Calculated properties

Compound & Space group & System & Functional & Remark & Result \\
\hline
Cd2Sn2PSb3 & C2 & - & r²SCAN & - & energy of formation -0.09 eV/atom \\
titanium gallium silicide (TiGaSi) & Cmcm, No. 63 & [010] axis strained uniaxially by -0.8% & r²SCAN & - & longest distance from Si to its first shell of neighbours 3.142 Å; mean transverse strain 0.157 % \\
KHI2 & C2/c, No. 15 & - & r²SCAN+D3(BJ)-ATM & without LO-TO splitting & top optical phonon 886 cm-1 \\
Nb2O2IBr3 & P1, No. 1 & [010] axis strained uniaxially by +1% & HSE06+D3(BJ) & - & volume 23.0 Å³/atom \\